DFT results

ωB97M-V//ωB97X-D3(BJ) predicts that the gas-phase abstraction Al(CH3)3 + O → Al(CH2)(CH3)2 + OH (remark: this method missed its lab check on activation energies; the saddle lies below the separated products) has an activation enthalpy at 298 K (from separated reactants, triplet path) of -106.8 kJ/mol.
r2SCAN gives Nb diffusion along the coincidence interface of Rh(111) with Ti-terminated TiN(111) (matched at 16:13 surface cells, rotated by 13.9°, TiN strained by -0.4% and -0.4%) (remark: this method missed its lab check; an idealized interface; metastable, as the host can rebuild around the defect) an activation energy including any defect formation (along [-101]) of 3.25 eV, an activation energy including any defect formation (along [1-21]) of 3.25 eV, an activation energy in the easiest direction minus the bulk's of -0.43 eV and an activation energy in the easiest direction minus the bulk's, plus the segregation energy of -0.24 eV.
harmonic transition-state theory on r²SCAN+rVV10//rev-vdW-DF2 predicts that Ir(c-CCHCHCHCH)(C2H4)2* → Ir(C2H4)2* + c-CCHCHCHCH* on Ir(111) (remark: the same calculation in rev-vdW-DF2 missed its lab check on barriers; an adsorbate's ring lies on the surface, and has nearly left its metal; the saddle has no imaginary mode on a rigid slab; the saddle is mainly another motion than the bond's breaking) has a log10 of the forward rate constant in s⁻¹ (200 °C) of 4.7, a log10 of the forward rate constant in s⁻¹ (300 °C) of 6.3 and a log10 of the forward rate constant in s⁻¹ (400 °C) of 7.4.
r²SCAN with half a core hole gives an O atom (of a hydroxyl; neighbours Ga at 1.89 Å (which has 4 O), In at 2.16 Å (5 O), In at 2.61 Å (6 O); H at 1.040 Å; 1.04 Å from the defect) at interstitial H (charge +1; as a hydroxyl; nearest metals Ga at 2.4 Å, Ga at 2.7 Å, In at 2.8 Å, In at 2.8 Å and In at 2.8 Å) in amorphous In-Ga oxide (In:Ga = 1:1) (remark: such values missed their lab check; a learned potential made the glass) a shift of the onset of the O K-edge absorption (relative to the same atom without the defect) of 1.70 eV and a shift of the centroid of the O K-edge absorption (relative to the same atom without the defect) of 1.58 eV.